Compound & Symmetry & System & Method & Result \\
\hline
tetragonal TaTiBa$_2$O$_6$ & P4/mmm, no. 123 & -3% biaxial strain in the (110) plane, other dimensions held & DFT-PBE & DOS within ~0.2 eV of E$_F$ 0.223 states/eV per atom; strain energy E$_s$ 33.56 meV/atom; average in-plane normal stress (+ tensile, − compressive) -14.28 GPa \\
D022 NbAl3 & I4/mmm & +1.2% uniaxial strain along [001] & revPBE & DOS within ~0.2 eV of E$_F$ 0.135 states/eV per atom \\
Ge3C & P-4m2 & -1.2% biaxial strain in the (110) plane & DFT-PBE & DOS within ~0.2 eV of E$_F$ 0.059 states/eV per atom \\
Cs2AgAsCl6 & P4/mmm & - & DFT-PBE & DOS within ~0.2 eV of E$_F$ 0.144 states/eV per atom \\
Nb3SnSe2S6 & - & sheet, +6% biaxial strain in its plane & DFT-PBEsol & DOS within ~0.2 eV of E$_F$ 0.390 states/eV per atom; strain energy E$_s$ 56.73 meV/atom; mean in-plane 2D stress (positive = tensile) 3.923 N/m \\
hexagonal CrSbI & P$\bar{6}$m2, no. 187 & on the lattice of WSbI & optB88-vdW & DOS within ~0.2 eV of E$_F$ 0.879 states/eV per atom; spin polarization ratio near the Fermi energy 10.20 %; largest atomic spin magnetic moment 3.195 μ_B \\
orthorhombic CoRuMo$_2$Si$_2$ & Pmmm, no. 47 & -2.4% biaxial strain in the (001) plane & DFT-PBE & DOS within ~0.2 eV of E$_F$ 0.715 states/eV per atom; strain energy E$_s$ 16.08 meV/atom; average in-plane normal stress (+ tensile, − compressive) -6.960 GPa \\
Cd2Sn2S3Te & P3m1 & on the lattice of Cd2Zn2S3Te & PBE+D3(BJ) & DOS within ~0.2 eV of E$_F$ 0.402 states/eV per atom \\